Calculated properties

According to HSE06 on r2SCAN+rVV10 geometries, PtSSe stacked AbC BaC on a PtS2 layer, its S side down and Se side up (S-Pt-Se) (sites lettered from the bottom, anions in capitals, strained to a common lattice) (remark: not checked against measurements) has a valence band maximum relative to the vacuum above (at 0.23 of the way from Γ to K) of -5.642 eV, a share of the valence band maximum on layer 1 from the bottom of 39 %, a share of the valence band maximum on layer 2 from the bottom of 61 %, a conduction band minimum relative to the vacuum above (at 0.50 of the way from Γ to M) of -3.984 eV, a share of the conduction band minimum on layer 1 from the bottom of 45 % and a share of the conduction band minimum on layer 2 from the bottom of 55 %.
According to one-shot HSE06 on r2SCAN+rVV10 orbitals and geometries, a free-standing (001) film of 6 cation layers cut from polar orthorhombic (Pca21) Hf0.5Zr0.5O2 (polar axis c, Hf and Zr in alternate planes, 1×2 cell, with 2 × (OH⁻ added on the positive face and H⁺ added on the negative face), doped with 1 Mg for Hf and 1 O vacancy per 53 Å² cell, dopants in the middle layers) (remark: not checked against measurements; the doped film is only metastable; sensitive to the arrangement of H; the k-mesh can miss a band edge) has an ionisation energy (polarization's positive face) of 7.23 eV, an ionisation energy (polarization's negative face) of 6.64 eV, an electron affinity (polarization's positive face) of 2.15 eV, an electron affinity (polarization's negative face) of 1.56 eV and a calculated band gap (counting any surface states) of 5.09 eV.
At the r2SCAN + one-dimensional multiphonon theory with HSE06 coupling level, the gold–sodium complex (Au(Si)–Na(i)) in diamond cubic Si (net spin 0 μB at charge 0 and 1 μB at charge -1, in a metastable form at charge 0) (remark: the spin is unsure; a lower electronic state was found; the carrier changes its orbital on the way; other routes probably dominate; such values missed their lab check badly, and real capture can be far faster) shows a direct multiphonon capture cross-section at 300 K (electron capture at charge 0) of 1.1e-16 cm².
According to r2SCAN + T-matrix and Boltzmann transport, cobalt substituting for hafnium in baddeleyite-type HfO2 (charge -2, 3 unpaired electrons, no free-carrier scattering, 1e20 defects/cm³, averaged over directions) (remark: this method missed its lab check on dopants that give free carriers; the defect's scattering is probably a little low; leaves out scattering by the defect's spin or reorientation; the host's anharmonic force constants fit less well than usual) has a lattice thermal conductivity at 300 K (free paths limited by boundaries to 20 nm) of 4.86 W/(m K), a lattice thermal conductivity at 300 K (free paths limited by boundaries to 100 nm) of 7.30 W/(m K) and a lattice thermal conductivity at 300 K (free paths limited by boundaries to 1000 nm) of 10.0 W/(m K).
According to r²SCAN, a Ga atom (bonded to 6 O; to 5 O without the defect; 2.67 Å from the defect) at interstitial H (charge -1; as a hydroxyl; nearest metals Ga at 2.3 Å, Ga at 2.7 Å, Ga at 2.7 Å, Ga at 2.7 Å and In at 2.8 Å) in amorphous indium-gallium oxide (1:5 In:Ga) (remark: not checked against measurements; a learned potential made the glass; metals trap two of the electrons, and in HSE06 such forms are almost never as stable as charge +1; includes a lasting rearrangement of the glass; without the cell's charged background, about 0.2 eV higher per unit of positive charge; with the core hole its sign may differ) has an initial-state Ga 1s binding-energy shift (relative to its element's mean in the defect-free film) of -0.36 eV and an initial-state Ga 1s binding-energy shift (relative to the same atom without the defect) of -0.16 eV.
According to rev-vdW-DF2, the band of the C-O stretch of CO bonded to Mo (the lower in wavenumber of 2 such; 4 modes per cell) at the reacting site after the step Mo(CO)6 → Mo(CO)5* + CO* on bare Cu(111) (0.9 nm² cell) (remark: the product may have lower forms) has a mean length of the stretching bonds of 1.159 Å.
According to HSE06-D3(BJ)//r2SCAN+rVV10, the reaction H2O → OH* + H* (dissociative adsorption) on clean β-Ga2O3(010) (1.37 nm² cell) (remark: not checked against measurements) has an adsorption energy before reaction (negative if bound) of -1.65 eV, a reaction energy (from the separated reactants to the product) of -1.76 eV and a reaction energy (from the separated reactants to the product, at the best site found) of -2.60 eV.
At the RPBE at r2SCAN's lattice level, B on Ga's site next to Sc on Ga's site in wurtzite GaN (P63mc) (charge +1, Cs symmetry, local vibrational mode: the 2nd highest of 8) shows a harmonic wavenumber of 956 cm-1.